Sc2Ni4SiGeC2 (space group Amm2) / DFT-r2SCAN / volume 12.4 Å^3/atom
ordered Mg0.25Hg0.75S (space group R3m) / DFT-HSE06 / volume 25.2 Å^3/atom